| Crystal | Symmetry | Theory | Electronic DOS in a window of about ±0.4 eV centered on the Fermi energy [states/eV per atom] | Hill shear modulus [GPa] | Polycrystalline Young's modulus (Hill) [GPa] | Elastic stiffness c11 [GPa] | Elastic stiffness c12 [GPa] | Elastic stiffness c13 [GPa] |
|---|---|---|---|---|---|---|---|---|
| WZrC₂ | P6̄ | PBEsol | 0.497 | 93.41 | 250.8 | 324.9 | 199.7 | 212.1 |